DFT results

crystal & case & method & remark & result \\
\hline
α-cristobalite SiO2(101) with a single-silanol density of 4.9 nm⁻² & band of the O-H stretch of weakly hydrogen-bonded OH bonded to Si (the higher in wavenumber of 2 such; 2 modes per cell) at the reacting site before the step O-H* + Hf(NEtMe)4 → O-Hf(NEtMe)3* + HNEtMe, cell area 1.6 nm² & PBEsol & - & average length of the bonds undergoing the stretching vibration 0.979 Å \\
(0001) surface of β-Si3N4 bearing 6.0 NH2 and 6.0 NH per square nanometer & band of the Si-N stretch of NH2 bonded to Hf and Si (2 modes per cell) at the reacting site after the step N-HfCl(NH2)2* + NH3 → N-Hf(NH2)3* + HCl (earlier: HfCl4 binds at N-H and loses Cl as HCl, then NH3 replaces the grafted group's Cl with NH2, releasing HCl (twice)), cell area 1.5 nm² & r2SCAN+rVV10 & the product may have lower forms & average length of the bonds undergoing the stretching vibration 1.766 Å; longitudinal interatomic force constant (Cartesian IFC) of the bond 15.8 eV/Å² \\
amorphous InGaZnO4 slab bearing 6.9 OH per square nanometer of surface & band of the W-O stretch of O bonded to Ga and W (mixed with the Ga-O stretch of O bonded to Ga and W; one mode per cell) at the reacting site before the step O-WF5* + H2O → O-WF4(OH)* + HF (earlier: WF6 binds at O-H and loses F as HF), cell area 1.2 nm² & rev-vdW-DF2 & one small patch, and a learned potential made the glass & average length of the bonds undergoing the stretching vibration 1.808 Å \\
bare Ru(0001) & band of the antisymmetric C-H stretch of CH3 bonded to N (the 2nd highest in wavenumber of 3 such; 7 modes per cell) at the reacting site after the step Ta(NMe2)5 → Ta(NMe2)4* + NMe2*, 1.0 nm² cell & PBEsol & another conformer than in r2SCAN+rVV10; the product may have lower forms & average length of the bonds undergoing the stretching vibration 1.111 Å \\